Computed values

When SnReSe4 [C2/m, no. 12] is calculated with rVV10, the magnetization M is 0.19 Bohr magnetons per atom.
We ran PBEsol on MnFe2SiGe [P2/m, no. 10] and found that its magnetization M is 0.94 Bohr magnetons per atom.